Computed values

* the gas-phase dissociative ionization e⁻ + SiH(OMe)3 → Si(OMe)3⁺ + H + 2 e⁻: CCSD(T)//ωB97X-D3(BJ) (remark: not checked against measurements) thermochemical threshold energy at 0 K 10.18 eV
* amorphous SiO2 with 4.1 OH per nm², reaction O-H* + SiHMe(OEt)2 → O-SiHMe(OEt)* + EtOH (first ligand exchange), 1.45 nm² cell: r2SCAN+rVV10 (remark: this method missed its lab check on barriers; one patch of a glass that a learned potential made) activation barrier (from the adsorbed state) 1.18 eV, transition-state energy (relative to the separated reactants) -0.07 eV, reverse barrier (from the adsorbed products) 1.18 eV
* amorphous Si3N4 with 4.3 NH2 and 4.3 NH per nm², reaction N-H* + MoF6 → N-MoF5* + HF, 1.16 nm² cell, gas at 10 Pa: transition-state theory on r2SCAN+rVV10 (remark: this method missed its lab check on sticking probabilities; a lower path may exist; its edge-sharing tetrahedra may be unusually reactive; one patch of a glass that a learned potential made; the slab has a lower form) Arrhenius activation energy of the reaction from the adsorbed state (250 °C) 0.49 eV, log10 of the prefactor of the reaction from the adsorbed state in s⁻¹ (250 °C) 12.1, log10 of the rate constant of the reaction from the adsorbed state in s⁻¹ (250 °C) 7.3, log10 of the reverse rate constant in s⁻¹ (250 °C) 10.5, log10 of the reaction probability per collision (250 °C) -0.2
* interstitially C-doped (111) twin boundary in MnP-type NiSi, GB solute coverage = 2.63 atoms nm⁻²: PBEsol + Landauer transport (remark: the same calculation in r2SCAN missed its lab check on pure metals' clean boundaries; the functionals differ widely on the added resistance; may not be converged) specific resistance added to the clean boundary's -0.040 fΩ m², specific resistance 1.43 fΩ m², mean electron reflection probability 47.0 %, Landauer conductance per area 0.3293 ×10¹⁵ S/m²
* InGaZnO4 with an amorphous structure, O atom (bonded to 1 In, 1 Ga and 2 Zn; 3.15 Å from the defect) at interstitial H (charge -1; as H on metal; nearest metals Ga at 1.6 Å, Zn at 1.7 Å, In at 2.9 Å, Zn at 3.0 Å and Zn at 3.5 Å): LAK on r2SCAN geometries (remark: such values missed their lab check; a learned potential made the glass; usually not the lowest form at this charge; includes a lasting rearrangement of the glass) quadrupole coupling C_Q of ¹⁷O -2.31 MHz
* Ga at the Σ5 (310)[001] symmetric tilt grain boundary in fcc Cu, substituting on the most compressed Cu site, one solute atom per 0.81 nm²: r2SCAN (remark: this method missed its lab check) segregation energy from a substitutional site in bulk Cu (negative if bound) -0.18 eV
* H3PO4 + SiF2(OH)2 reaction leading to H2O + SiF2(OH)(OP(O)(OH)2) in an aqueous medium, solutes in molecular (undissociated) form, 1 M in pure water, implicit solvation only: ωB97M-V/SMD//B3LYP-D4 (remark: checked against only a few measurements) Gibbs energy of reaction at 25 °C 21.8 kJ/mol, electronic energy of reaction 3.2 kJ/mol
* wurtzite GaN with As on 2.08% of the anion sites, stress-free, Ga48N47As cell: HSE06 (remark: not checked against measurements) lattice constant a 3.201 Å, lattice constant c 5.207 Å
* Cu3Sn (space group P63/mmc): r2SCAN (remark: not checked against measurements) product ρλ of resistivity and mean free path (constant mean free path, along a) 9.86 ×10⁻¹⁶ Ω m², product ρλ of resistivity and mean free path (constant mean free path, along c) 9.84 ×10⁻¹⁶ Ω m², product ρλ of resistivity and mean free path (constant mean free path, averaged over directions) 9.85 ×10⁻¹⁶ Ω m²
* gaseous [Hf(SH)4]2: PBE0-D3(BJ) dipole moment 2.33 D, HOMO energy -7.50 eV, calculated HOMO-LUMO gap 4.67 eV, zero-point energy 195.5 kJ/mol, standard entropy at 298 K 656 J/(mol K), harmonic wavenumber of the strongest infrared band 326 cm-1
* t-zirconium(IV) oxide, La on the Zr site: HSE06 (remark: this charge state isn't settled) distance from the La atom to its nearest neighbour, O (charge +1) 2.31 Å, displacement of the La atom from the lattice site (charge +1) 0.08 Å, distance from the La atom to its nearest neighbour, O (charge -1) 2.33 Å, displacement of the La atom from the lattice site (charge -1) 0.00 Å
* the reaction Ir(hfac)* + O* → Ir(CF3C(O)CC(CF3)O)* + OH* on Ir(111), hfac: hexafluoroacetylacetonate: RPBE//rev-vdW-DF2 (remark: the barrier may be too low, as DFT didn't follow the whole path) activation barrier from the separately adsorbed reactants 2.95 eV
* amorphous In-Ga-Zn oxide (In:Ga:Zn = 1:1:2), O atom (bonded to 1 In, 1 Ga and 2 Zn; 3.03 Å from the defect) at an O vacancy holding two H (charge 0; as two H on metals; the missing O was bonded to 2 In and 2 Zn; nearest metals Zn at 2.1 Å, Zn at 2.2 Å, In at 2.2 Å, In at 2.5 Å and Zn at 3.5 Å): r2SCAN (remark: not checked against measurements; a learned potential made the glass; with the core hole its sign may differ) initial-state O 1s binding-energy shift (relative to its element's mean in the defect-free film) 0.01 eV, initial-state O 1s binding-energy shift (relative to the same atom without the defect) -0.17 eV
* Sb + Os system (two neutral atoms in free space), lowest state found, head-on (180° c.m. scattering), c.m. energies: scalar-relativistic MP2 (remark: not checked against measurements; lacks spin-orbit coupling, which matters here) distance of closest approach (at 1 eV) 1.917 Å, distance of closest approach (at 3 eV) 1.856 Å, distance of closest approach (at 10 eV) 1.714 Å, distance of closest approach (at 30 eV) 1.514 Å, distance of closest approach (at 100 eV) 1.252 Å, distance of closest approach (at 300 eV) 1.002 Å
* cubic Nb (columbium) (space group No. 229), N at an interstitial site, ground-state configuration, N adjacent to 6 Nb: r2SCAN shortest N-Nb distance 2.06 Å, distance of N from the nearest ideal Nb site 1.66 Å
* self-adatom on the (110) surface of face-centered cubic aluminum, without surface reconstruction: r2SCAN (remark: not checked against measurements; this ideal face wouldn't be stable in equilibrium) Vineyard attempt frequency (along [-110]) 5.2 THz, magnitude of the saddle's imaginary frequency (along [-110]) 2.1 THz
* single hydrogen atom at an oxygen vacancy site in amorphous In-Ga-Zn oxide, cation ratio In:Ga:Zn = 10:1:1, EF = E_CBM, μ referenced to ½O2 and ½H2: HSE06 (relaxed in HSE06) (remark: a learned potential made the glass; not checked against measurements) standard deviation over sites of the formation energy (charge +1) 0.32 eV
* the reaction Ru(acac)3(g) + 12 O2(g) → Ru(s) + 15 CO2(g) + 21/2 H2(g), acac: acetylacetonate: ωB97M(2) with measured sublimation enthalpies (remark: the same calculation in ωB97M-V missed its lab check) reaction enthalpy at 298 K -49.03 eV
* gaseous MoH(CO)5, name: pentacarbonylhydridomolybdenum: r2SCAN-D4//ωB97X-D3(BJ) (remark: not checked against measurements) vertical ionization energy 8.46 eV, adiabatic ionization energy 7.47 eV, vertical electron affinity 2.77 eV, adiabatic electron affinity 3.31 eV, anion vertical detachment energy 3.70 eV
* Cl at an interstitial site in amorphous In-Ga oxide (In:Ga = 1:5 at. ratio), form at this site for q = -1: chloride ion, bonds: Cl–Ga 2.38 Å and Cl–In 2.70 Å, EC − EF = 0 eV, reference: ½Cl2: HSE06 (remark: a learned potential made the glass; not checked against measurements; one site in one model) formation energy (charge -1) -0.59 eV
* aqueous cleavage of the Si-H bond of Si(AsH2)(SiH3)(OH)-H (a cluster model of silicon with arsenic) by OH⁻, extra explicit waters: 3, etchant: 1 M, mechanism: associative: LC-ωPBE-D3(BJ)/SMD//B3LYP-D4 (remark: this method missed its lab check; in ωB97M-V/SMD it lies below a neighboring minimum, so is no barrier from that side) Gibbs energy of the third transition state relative to the separated reactants (H transfer, 25 °C) 26.4 kJ/mol
* gas-phase dissociative electron attachment e⁻ + RhMe3 → RhMe2⁻ + CH3: CCSD(T)//ωB97X-D3(BJ) (remark: not checked against measurements) thermochemical threshold energy at 0 K 1.46 eV
* amorphous multicomponent oxide with In, Ga and Zn cations in a mole ratio of 3:1:2, O atom (bonded to 3 In at 2.11 to 2.15 Å), quenched sample no. 5, free of defects: r2SCAN (remark: such values missed their lab check; a learned potential made the glass) quadrupole coupling C_Q of ¹⁷O 4.76 MHz, field-gradient asymmetry η 0.20
* short-circuited TiN(111)/Al0.67Sc0.33N(0001)/TiN(111) capacitor with a wurtzite film and Ti-terminated electrodes, 8 cation planes thick, ordered alloy with zigzag chains of the rarer cation, rock-salt TiN strained to fit the film, abrupt single-domain model, with 1/3 N removed for each outermost cation at its top interface, polarized away from the top interface: PBEsol with a finer k-mesh on r2SCAN+rVV10 geometries (remark: not checked against measurements; the electrode is strained by up to 5.6%; includes any change in the interface's reconstruction) energy change from the stoichiometric interface (relative to N2 at 0 K, uncorrected) 3.06 eV per N removed
* zinc blende aluminium arsenide, Mg on the Al site, -1 charge state, 1 × 10²⁰ defects per cm³, excluding phonon scattering by free carriers: PBEsol (partly with r2SCAN force constants) + T-matrix and Boltzmann transport (remark: the same calculation in r2SCAN missed its lab check on dopants that give free carriers; the defect's scattering is probably a little low) mean phonon-defect scattering rate from the force-constant change alone (0.5 THz) 0.014 ns⁻¹, mean phonon-defect scattering rate from the force-constant change alone (1 THz) 0.25 ns⁻¹, mean phonon-defect scattering rate from the force-constant change alone (1.5 THz) 2.5 ns⁻¹, mean phonon-defect scattering rate from the force-constant change alone (2 THz) 48 ns⁻¹, mean phonon-defect scattering rate from the force-constant change alone (3 THz) 40 ns⁻¹, mean phonon-defect scattering rate from the force-constant change alone (4 THz) 32 ns⁻¹
* intermediate in the aqueous oxidation of the Si-H bond of Si(SiH3)F2-H (a cluster model of silicon) by peracetic acid, 3 further explicit waters, etchant at 1 mol/L, multistep oxidation; at this point: adduct: B3LYP-D4/C-PCM Si-H distance (bond to the leaving group) 1.484 Å, Si-O distance (new bond) 1.886 Å, angle between the new bond and the bond to the leaving group 81 degrees
* F on O's site in amorphous In-Ga oxide (In:Ga = 3:1), at an O site originally bonded to Ga at 2.01 Å, In at 2.07 Å, In at 2.08 Å, In at 2.28 Å, Fermi level at the conduction band minimum, against ½F2 and ½O2: DD-PBE0 (remark: a learned potential made the glass; not checked against measurements; one site in one model) formation energy (charge +1) -0.64 eV
* AlMe3 adsorbed on GaN(0001), with H on three in four of the top Ga atoms, molecular adsorption, coverage 0.95 nm⁻²: ωB97M-V//r2SCAN+rVV10 (remark: not checked against measurements; the slab has an unscreened polarization field; a bond of the surface opens) adsorption energy (against half a free Al2Me6 molecule) -1.19 eV
* an adlayer of NH on Mo/N-terminated β-Mo2N(001), 1.08 nm² cell: rev-vdW-DF2 (remark: not checked against measurements; the surface itself rearranges) mean formation energy per adsorbate (9.3 per nm², against NH3(g) and H2(g)) -0.06 eV, mean formation energy per adsorbate (11.1 per nm², against NH3(g) and H2(g)) 0.08 eV
* amorphous multicomponent oxide with In, Ga and Zn cations in a mole ratio of 2:1:3, In atom (bonded to 5 O at 2.08 to 2.16 Å), quenched sample no. 2, free of defects: LAK on r2SCAN geometries (remark: such values missed their lab check, which had only other elements; a learned potential made the glass) quadrupole coupling C_Q of ¹¹⁵In 150 MHz
* reaction Ti(N(CH3)2)2(NH2)* → Ti(HN(CH3)2)(N(CH3)2)(NH)* on N/Ti-terminated TiN(100): harmonic transition-state theory on r2SCAN+rVV10//rev-vdW-DF2 (remark: the same calculation in rev-vdW-DF2 missed its lab check on barriers) log10 of the forward rate constant in s⁻¹ (200 °C) -1.0, log10 of the forward rate constant in s⁻¹ (300 °C) 1.5, log10 of the forward rate constant in s⁻¹ (400 °C) 3.3, log10 of the backward rate constant in s⁻¹ (300 °C) 8.7
* aqueous cleavage of the Si-Si bond of SiH-Si across the dimer of a nine-atom cage cut from Si(100) and capped with H (a cluster model of silicon) by HF, microsolvated by 3 additional H2O, c(etchant) = 1 mol/L, direct path without an adduct: r2SCAN-D4/SMD//B3LYP-D4 (remark: this method missed its lab check) Gibbs energy of the reactant complex relative to the separated reactants (25 °C) 27.5 kJ/mol, Gibbs energy of the intermediate relative to the separated reactants (with the bond broken and a new group on the center, 25 °C) 86.7 kJ/mol, Gibbs energy of the product complex relative to the separated reactants (25 °C) -29.5 kJ/mol